First-principles data

* Sr$_2$PdAu$_3$Sn$_4$ in P$\bar{4}$m2: DFT-r2SCAN absorption of a small sphere in water (400 to 700 nm) 23 μm²/μm³, absorption of a small sphere in water (700 to 1350 nm) 5.8 μm²/μm³
* BaPt$_2$GeSi in P4/nmm: DFT-r2SCAN absorption of a small sphere in water (400 to 700 nm) 28 μm²/μm³, absorption of a small sphere in water (700 to 1350 nm) 5.0 μm²/μm³
* BaAg$_8$As$_4$ in I4/m: DFT-r2SCAN absorption of a small sphere in water (400 to 700 nm) 14 μm²/μm³, absorption of a small sphere in water (700 to 1350 nm) 7.5 μm²/μm³
* La$_{12}$YAl$_3$ in P4/mmm: DFT-r2SCAN absorption of a small sphere in water (400 to 700 nm) 15 μm²/μm³, absorption of a small sphere in water (700 to 1350 nm) 3.5 μm²/μm³
* Ag$_2$Au$_5$Al in Pbam: DFT-r2SCAN absorption of a small sphere in water (400 to 700 nm) 27 μm²/μm³, absorption of a small sphere in water (700 to 1350 nm) 1.9 μm²/μm³
* zinc-blende indium monobismuthide: r2SCAN+rVV10 absorption of a small sphere in water (400 to 700 nm) 11 μm²/μm³, absorption of a small sphere in water (700 to 1350 nm) 4.9 μm²/μm³
* ScPd$_2$Zn$_2$ in C2/m: DFT-r2SCAN absorption of a small sphere in water (400 to 700 nm) 21 μm²/μm³, absorption of a small sphere in water (700 to 1350 nm) 5.0 μm²/μm³
* Ca2PtAs2 in C2/m: DFT-r2SCAN absorption of a small sphere in water (400 to 700 nm) 14 μm²/μm³, absorption of a small sphere in water (700 to 1350 nm) 5.7 μm²/μm³
* Hf$_4$TiIn$_3$ in P4/mmm: DFT-r2SCAN absorption of a small sphere in water (400 to 700 nm) 14 μm²/μm³, absorption of a small sphere in water (700 to 1350 nm) 5.7 μm²/μm³
* Ta$_5$Nb$_4$W in P4/mmm: DFT-r2SCAN absorption of a small sphere in water (400 to 700 nm) 15 μm²/μm³, absorption of a small sphere in water (700 to 1350 nm) 4.9 μm²/μm³
* ZnInSnS$_4$ in Imma: DFT-r2SCAN absorption of a small sphere in water (400 to 700 nm) 3.5 μm²/μm³, absorption of a small sphere in water (700 to 1350 nm) 3.2 μm²/μm³
* La$_8$P$_3$Se$_4$F in R$\bar{3}$m: r2SCAN+rVV10 absorption of a small sphere in water (400 to 700 nm) 13 μm²/μm³, absorption of a small sphere in water (700 to 1350 nm) 27 μm²/μm³
* CaMg8Al4 in I4/mmm: DFT-r2SCAN absorption of a small sphere in water (400 to 700 nm) 8.2 μm²/μm³, absorption of a small sphere in water (700 to 1350 nm) 2.1 μm²/μm³
* LaMnAgGe$_2$ in I$\bar{4}$m2: DFT-r2SCAN absorption of a small sphere in water (400 to 700 nm) 13 μm²/μm³, absorption of a small sphere in water (700 to 1350 nm) 6.0 μm²/μm³
* Mg3PdPt2 in Cmmm: DFT-r2SCAN absorption of a small sphere in water (400 to 700 nm) 20 μm²/μm³, absorption of a small sphere in water (700 to 1350 nm) 4.2 μm²/μm³
* Ca$_2$Cu$_2$In in C2/c: DFT-r2SCAN absorption of a small sphere in water (400 to 700 nm) 33 μm²/μm³, absorption of a small sphere in water (700 to 1350 nm) 4.8 μm²/μm³
* CoRuSe$_2$ in P$\bar{4}$m2: r2SCAN+rVV10 absorption of a small sphere in water (400 to 700 nm) 15 μm²/μm³, absorption of a small sphere in water (700 to 1350 nm) 3.7 μm²/μm³
* ScAuZn in P$\bar{6}$m2: DFT-r2SCAN absorption of a small sphere in water (400 to 700 nm) 23 μm²/μm³, absorption of a small sphere in water (700 to 1350 nm) 6.4 μm²/μm³
* MgPd$_8$In$_2$ in C2/m: DFT-r2SCAN absorption of a small sphere in water (400 to 700 nm) 20 μm²/μm³, absorption of a small sphere in water (700 to 1350 nm) 5.2 μm²/μm³
* Ti$_3$AuO in Cmcm: DFT-r2SCAN absorption of a small sphere in water (400 to 700 nm) 15 μm²/μm³, absorption of a small sphere in water (700 to 1350 nm) 4.2 μm²/μm³
* LaAl$_{12}$ in I4/mmm: DFT-r2SCAN absorption of a small sphere in water (400 to 700 nm) 5.1 μm²/μm³, absorption of a small sphere in water (700 to 1350 nm) 1.3 μm²/μm³
* Ca$_3$MgAg$_8$ in R3m: DFT-r2SCAN absorption of a small sphere in water (400 to 700 nm) 42 μm²/μm³, absorption of a small sphere in water (700 to 1350 nm) 2.2 μm²/μm³
* BaCaLa$_2$Te$_4$ in P2/m: r2SCAN+rVV10 absorption of a small sphere in water (400 to 700 nm) 6.0 μm²/μm³, absorption of a small sphere in water (700 to 1350 nm) 22 μm²/μm³
* YIr$_3$Cu$_2$ in P6/mmm: DFT-r2SCAN absorption of a small sphere in water (400 to 700 nm) 14 μm²/μm³, absorption of a small sphere in water (700 to 1350 nm) 3.2 μm²/μm³
* Nb$_5$Au$_4$Si$_4$ in I4/m: DFT-r2SCAN absorption of a small sphere in water (400 to 700 nm) 13 μm²/μm³, absorption of a small sphere in water (700 to 1350 nm) 4.5 μm²/μm³
* Pd2AuTe3 in P-3m1: DFT-r2SCAN absorption of a small sphere in water (400 to 700 nm) 15 μm²/μm³, absorption of a small sphere in water (700 to 1350 nm) 3.1 μm²/μm³
* Au2DySi2 in No. 139: DFT-r2SCAN absorption of a small sphere in water (400 to 700 nm) 13 μm²/μm³, absorption of a small sphere in water (700 to 1350 nm) 6.1 μm²/μm³
* Ta$_4$BAs in P4/mcc: DFT-r2SCAN absorption of a small sphere in water (400 to 700 nm) 12 μm²/μm³, absorption of a small sphere in water (700 to 1350 nm) 4.4 μm²/μm³
* PtRh3Se8 in C2/m: r2SCAN+rVV10 absorption of a small sphere in water (400 to 700 nm) 14 μm²/μm³, absorption of a small sphere in water (700 to 1350 nm) 6.9 μm²/μm³
* Sr$_2$Rh$_3$Sn$_4$ in Fmmm: DFT-r2SCAN absorption of a small sphere in water (400 to 700 nm) 18 μm²/μm³, absorption of a small sphere in water (700 to 1350 nm) 5.7 μm²/μm³
* Au2AlSn in R-3m: DFT-r2SCAN absorption of a small sphere in water (400 to 700 nm) 11 μm²/μm³, absorption of a small sphere in water (700 to 1350 nm) 2.8 μm²/μm³
* Ba4CuAu3 in Pmm2: DFT-r2SCAN absorption of a small sphere in water (400 to 700 nm) 34 μm²/μm³, absorption of a small sphere in water (700 to 1350 nm) 8.7 μm²/μm³